First-principles data

α-cristobalite SiO<sub>2</sub>(101) with 4.9 single Si-OH groups per nm², etch step (*O)2(*S)SiF + HF(g) → (*O)(*S)SiF2 + *OH (HF breaking the Si-O back bond; S in place of one of the site's O neighbours), lateral cell area of 1.63 nm² by rev-vdW-DF2//r²SCAN+rVV10 (remark: r2SCAN+rVV10 missed its lab check on barriers) -> activation barrier (from the adsorbed state) 1.60 eV, transition-state energy (relative to the separated reactants) 0.93 eV, reverse barrier 0.79 eV
Cl-covered Si(001)-2×1, reaction GeCl2(g) + Cl* → GeCl3* (insertion in a surface bond) at a surface Si atom, 2.36 nm² cell by r²SCAN+rVV10 (remark: not checked against measurements) -> activation barrier (from the adsorbed state) 0.84 eV, transition-state energy (relative to the separated reactants) 0.50 eV, reverse barrier 0.87 eV, overall barrier (largest rise from any state to a later one) 0.84 eV
H-terminated Si(001)-(2×1), reaction Si2H6(g) + H* → SiH3* + SiH4(g) (exchange with a surface group; the two bonds swap partners) at a surface Ge atom next to Ge, 2.36 nm² slab cell by rev-vdW-DF2//r²SCAN+rVV10 (remark: not checked against measurements) -> activation barrier (from the adsorbed state) 2.05 eV, transition-state energy (relative to the separated reactants) 1.72 eV, reverse barrier (from the adsorbed products) 2.37 eV, overall barrier (largest rise from any state to a later one, desorption included) 2.05 eV
bare Ru(0001) surface, reaction Ta(NtBu)(NMe2)3 → Ta(NtBu)(NMe2)2* + NMe2* (Ta(NtBu)(NMe2)3 = (tert-butylimido)tris(dimethylamido)tantalum), lateral cell area: 1.01 nm² by r²SCAN+rVV10 (remark: this method missed its lab check on barriers; crowded by its periodic images) -> activation barrier (from the adsorbed state) 0.38 eV, transition-state energy (relative to the separated reactants) -3.64 eV
TiN(111) covered by a complete O layer continuing the N sublattice, with H on one third of the O atoms, reaction C5H13O3Si* + H* → C5H14O3Si at a full inhibitor layer of trimethoxy(propyl)silane (bound by Si(nPr)(OMe)3 + H* → SiC5H13O2* + CH4O; 1.8 per nm²), lateral cell area: 1.62 nm² by rev-vdW-DF2//r²SCAN+rVV10 (remark: r2SCAN+rVV10 missed its lab check on layers' densities and losses) -> activation barrier 1.73 eV, reaction energy (to the adsorbed products) 1.66 eV, reaction energy (to the separated products) 3.22 eV, desorption energy of the gaseous product 1.56 eV
amorphous HfO2 with 6.7 OH per nm², reaction PH3 → PH2* + H* (with the H going to the surface's O), 1.19 nm² cell by HSE06-D3(BJ)//r²SCAN+rVV10 (remark: r2SCAN+rVV10 missed its lab check on barriers; one patch of a glass that a learned potential made; other bonds change too) -> activation barrier (from the adsorbed state) 0.86 eV, transition-state energy (relative to the separated reactants) 0.16 eV
hydroxylated (0001) surface of α-Al<sub>2</sub>O<sub>3</sub> with a bridging OH density of 15.3 nm⁻², reaction O-MoF5* + H2O → O-MoF4(OH)* + HF (co-reactant's ligand exchange; following O-H* + MoF6 → O-MoF5* + HF; the grafted Mo is bonded to one O of the surface), 1.37 nm² slab cell by rev-vdW-DF2//r²SCAN+rVV10 (remark: r2SCAN+rVV10 missed its lab check on barriers; the saddle may be that of another motion) -> activation barrier (from the adsorbed state) 0.75 eV, transition-state energy (relative to the separated reactants) 0.08 eV, reverse barrier (from the adsorbed products) 0.70 eV
otherwise H-terminated Si<sub>0.75</sub>Ge<sub>0.25</sub>(001)-(2×1), reaction Si2H6(g) → SiH3* + SiH3* (dissociative adsorption) at the two atoms of one dimer (bare Si and bare Si), 2.41 nm² slab cell by r²SCAN+rVV10 (remark: this method missed its lab check on barriers; one random arrangement of the alloy) -> activation barrier (from the adsorbed state) 0.42 eV, transition-state energy (relative to the separated reactants) -0.02 eV, reverse barrier 2.66 eV, overall barrier (largest rise from any state to a later one) 0.42 eV
Cl-covered Ge(110), reaction SiCl2(g) + Cl* → SiCl3* (insertion in a surface bond) at a surface Ge atom, 1.36 nm² cell by ωB97M-V//r²SCAN+rVV10 (remark: not checked against measurements; includes the strain of a crowded layer) -> activation barrier (from the adsorbed state) 0.72 eV, transition-state energy (relative to the separated reactants) 0.31 eV, reverse barrier 1.86 eV, overall barrier (largest rise from any state to a later one) 0.72 eV
β-Si<sub>3</sub>N<sub>4</sub>(0001) with a mixed termination of 6.0 NH<sub>2</sub> nm⁻² and 6.0 NH nm⁻², etch step (*N)2(*NH)SiF + HF(g) → (*N)2SiF2···*NH2 (HF adding across the Si-N back bond (to *NH); biaxially strained by +4%), periodic slab with a lateral area of 1.62 nm² by HSE06-D3(BJ)//r²SCAN+rVV10 with a CCSD(T) cluster correction (remark: r2SCAN+rVV10 missed its lab check on barriers; a higher saddle may lie on the way) -> activation barrier (from the adsorbed state) 1.39 eV, transition-state energy (relative to the separated reactants) 0.73 eV, reverse barrier 0.50 eV
Mo(110) clean surface, reaction SiH2Cl* → SiH2* + Cl* (further dissociation; following SiH2Cl2 → SiH2Cl* + Cl*; the grafted Si is bonded to three Mo of the surface), 1.12 nm² slab cell by rev-vdW-DF2//r²SCAN+rVV10 (remark: not checked against measurements) -> activation barrier 0.15 eV, reverse barrier 0.66 eV